{"compound": "ZrTa2MoS8", "space_group": "Cm", "method": "r²SCAN+D3(BJ)", "formation enthalpy [eV/atom]": -1.25}
{"compound": "ordered Zr₀.₅Ti₀.₅Mn₂", "space_group": "#216", "method": "WC", "remark": "doubtful: it includes the strain energy of another functional's geometry", "formation enthalpy [eV/atom]": -0.26}
{"compound": "ordered Si₀.₅Ge₀.₅S₂", "space_group": "#7", "system": "2 + 2 superlattice", "method": "r2SCAN", "formation enthalpy [eV/atom]": -0.58}
{"compound": "YZrNi2Al", "space_group": "Imm2", "method": "TM", "remark": "doubtful: it includes the strain energy of another functional's geometry", "formation enthalpy [eV/atom]": -0.46}
{"compound": "AgCu", "space_group": "#65", "method": "PBEsol", "formation enthalpy [eV/atom]": 0.07}
{"compound": "Nb2Se3", "space_group": "P21/m", "method": "r2SCAN", "formation enthalpy [eV/atom]": -1.00}
{"compound": "YCoFeSiGe", "space_group": "Pmn21", "system": "2 + 2 superlattice", "method": "PET-OMat-S (machine-learned potential)", "formation enthalpy [eV/atom]": -0.66}
{"compound": "rutile-type ruthenia", "method": "PBEsol", "formation enthalpy [eV/atom]": -1.13, "experiment": "formation enthalpy -1.05 eV/atom (298 K)"}
{"compound": "DyCuOTe", "space_group": "#129", "method": "optPBE-vdW", "remark": "doubtful: it includes the strain energy of another functional's geometry", "formation enthalpy [eV/atom]": -1.84}
{"compound": "WCo₄Pt", "space_group": "#216", "method": "HSE06", "formation enthalpy [eV/atom]": -0.08}
{"compound": "HfPtCo₂Ni₂", "space_group": "#44", "system": "1 + 1 superlattice", "method": "SevenNet-0 (machine-learned potential)", "formation enthalpy [eV/atom]": -0.46}
{"compound": "Mo3W3Si2", "space_group": "R-3", "system": "2 + 2 superlattice", "method": "PBEsol", "formation enthalpy [eV/atom]": -0.24}
{"compound": "diindium monoxide", "system": "sheet", "method": "r²SCAN+D4", "remark": "doubtful: it includes the strain energy of another functional's geometry", "formation enthalpy [eV/atom]": -0.73}
{"compound": "NiIrGe₂", "space_group": "#26", "system": "1 + 1 superlattice", "method": "vdW-DF", "remark": "doubtful: it includes the strain energy of another functional's geometry", "formation enthalpy [eV/atom]": -0.12}
{"compound": "ordered Mo₀.₅W₀.₅Cr₅", "space_group": "#51", "system": "2 + 2 superlattice", "method": "PBEsol", "formation enthalpy [eV/atom]": 0.06}
{"compound": "chromium(III) nitride", "space_group": "#62", "method": "LAK", "remark": "doubtful: it includes the strain energy of another functional's geometry", "formation enthalpy [eV/atom]": -0.25, "experiment": "CrN (Fm-3m): formation enthalpy -0.6379 eV/atom (298 K)"}